First-principles data

r²SCAN+rVV10 run on slab model of the monoclinic HfO2 (011) surface (P21/c, free-standing, 8 cation layers), surface loading of 3 HF for every 37 Å² of each face (remark: not checked against measurements; sensitive to the arrangement of H; the k-mesh can miss a band edge) finished: mean IE of the two faces = 7.87 eV, χ (mean of both faces) = 3.10 eV, computed electronic band gap (counting any surface states) = 4.76 eV
one-shot HSE06 on r²SCAN+rVV10 orbitals and geometries run on nonpolar o-phase (Pbcn) ZrO2 (001) film with 5 layers of metal ions and vacuum on both sides, Miller indices referred to a 5.0 × 5.6 × 5.2 Å cell, clean surface (remark: this method missed its lab check; the Pbcn crystal isn't quite a minimum; the k-mesh can miss a band edge) finished: ionization energy (IE) from the bulk VBM to the higher of the two faces' vacuum levels = 8.82 eV, ionisation energy from the bulk band edge (face with the lower vacuum level) = 7.66 eV
one-shot HSE06 on r²SCAN+rVV10 orbitals and geometries run on unsupported 6-cation-layer (101) slab cleaved from ferroelectric o-Hf0.5Zr0.5O2 (Pca21), polar axis: c, ordering: alternate Hf and Zr planes, adsorbates: none (remark: not checked against measurements; the k-mesh can miss a band edge) finished: ionization potential of the positively poled surface = 6.74 eV, ionisation potential at the negatively polarised face = 7.65 eV, P+ surface electron affinity = 1.83 eV, P− surface electron affinity = 2.73 eV, computed electronic band gap (counting any surface states) = 4.91 eV
one-shot HSE06 on r²SCAN+rVV10 orbitals and geometries run on a free-standing (100) film of 6 cation layers cut from rutile (P42/mnm) TiO2, 2×2 cell, with 1 NH3 taken up on each face per 54 Å² cell (remark: this method missed its lab check; sensitive to the arrangement of H; the k-mesh can miss a band edge) finished: bulk-referenced ionization potential (average of the two surfaces) = 7.16 eV